First-principles data

With LDA, we obtain for CaIrSn2 [Cmcm] (under +4.5% shear between [010] and [001]) a DOS near EF (about ±0.2 eV) of 0.398 states/eV per atom.

Calculations on C26H26Cl2N2S3 [P-1] with rVV10 yield a crystallographic density Dx of 1.433 g/cm3, a mean nearest-neighbour (NN) spacing of 1.206 Å, a lattice parameter along the a axis of 8.449 Å, a cell parameter along the b axis of 12.82 Å, a cell parameter along the c axis of 13.05 Å and a mean radius of the first coordination shell around the chlorine site of 1.726 Å.

Calculations on NbAl8 [I4/mmm] with PBEsol yield a lowest zone-centre optic mode frequency (negative when imaginary) of 118.3 cm⁻¹.

Calculations on SrRhCl6 [R-3m] with r2SCAN (remark: doubtful: it includes the strain energy of another functional's geometry) yield a formation energy from the elements of -1.39 eV/atom.

Calculations on C6H6INO [P21] (P = 0.5 GPa) with LDA (remark: doubtful) yield an average electron effective mass of 5.51 m_e.

Calculations on YFeCd5 [P4/mmm] ((110)-plane biaxial strain: +1.6%) with r2SCAN (remark: not the ground state) yield a net magnetic moment μ of 0.00 Bohr magnetons per atom.

With PET-OMat-S (machine-learned potential), we obtain for CaWMnP2 [I-4m2] (-1% uniaxial strain along [100]) a strain energy of 0.069 meV atom⁻¹ and an applied uniaxial stress (σ > 0 for tension) of -0.209 GPa.

With r2SCAN, we obtain for HfAg [P4/nmm] (+1.5% shear strain between [100] and [001]) a mean nearest-neighbour (NN) spacing of 2.860 Å, a minimum first-shell distance around Ag of 2.836 Å and a maximum distance from Ag to its first-shell neighbors of 3.465 Å.

With r2SCAN, we obtain for SrPt2Zn3 [P6/mmm] a lattice parameter along the a axis of 5.602 Å, a cell parameter along the c axis of 4.068 Å, a crystallographic density Dx of 10.12 g/cm3, a mean nearest-neighbour (NN) spacing of 2.704 Å and a min. NN distance for Pt of 2.598 Å.

With LDA (VWN), we obtain for CaIrIn2 [Cmcm] a calculated band gap of 0.00 eV.

Calculations on Y2ScInN4 [Pmmm] with PET-MAD-S 1.6 (machine-learned potential) yield a mean atomic volume of 13.4 Å³/atom.

Calculations on Sr2AgSb [Fm-3m] with HSE06 yield a formation energy from the elements of -0.76 eV/atom.

With r2SCAN, we obtain for MoRh [Amm2] a mean atomic volume of 14.7 Å³/atom.

Calculations on SrSn2NiF8 [P2/m] (lattice fixed to that of SrCo2NiF8) with HSE06 yield an average electron effective mass of 0.61 m_e.

With PBEsol, we obtain for RbNa2Ag3P2 [R-3m] a Debye temperature (elastic) of 222.8 K.

Calculations on MgPt2Al [P4/mmm] (-0.5% uniaxial strain along [001]) with LDA yield a mean atomic volume of 14.5 Å³/atom.